{"compound": "TaWTi₂", "space_group": "F-43m, cubic", "method": "GGA-PBEsol", "single-crystal elastic constant C12 [GPa]": 153.9, "single-crystal elastic constant C44 [GPa]": 55.62, "largest local magnetic moment (spin contribution) [μB]": 0.102, "intraband plasma frequency ω_p (isotropic average) [eV]": 6.833, "(ρλ)_avg over directions [10⁻¹⁶ Ω m²]": 4.541, "Poisson's ratio from the Hill-averaged bulk and shear moduli": 0.375}